DFT results

Calculations on Ca2Ge3O8 (space group C2/m, No. 12) with r²SCAN yield a √⟨u²⟩ per Cartesian component for Ca at 0 K of 0.045 Å, a √⟨u²⟩ per Cartesian component for Ge at 0 K of 0.034 Å and a √⟨u²⟩ per Cartesian component for O at 0 K of 0.052 Å.